DFT results

## diffusion of the pair of substitutional S and a vacancy on Al sites along the coincidence interface of Al3Sc(111) with Ti(0001), domain matching at 1:4 surface unit cells, 0° twist, Ti carrying strains of -1.6% and -1.6%
RPBE results
remark: the same calculation in r2SCAN missed its lab check; an idealized interface
segregation energy from the same defect in bulk Al3Sc (negative if bound): -0.75 eV

## diffusion of the interstitial O along the coincidence interface of Al3Sc(111) with two sheets of graphene, matched at 3:16 surface cells, rotated by 30°, graphene strained by 1.8% and 1.8%
RPBE+D4 results
remark: the same calculation in r2SCAN missed its lab check; an idealized interface
segregation energy from the same defect in bulk Al3Sc (negative if bound): -1.64 eV